DFT results

| formula | symmetry | functional | result |
|---|---|---|---|
| GeMo2O7 | P21/c | r2SCAN+rVV10 | formation energy from the elements -2.03 eV/atom |
| CaTi2Te5 | C2/m | r2SCAN | V/N 29.6 A^3/atom |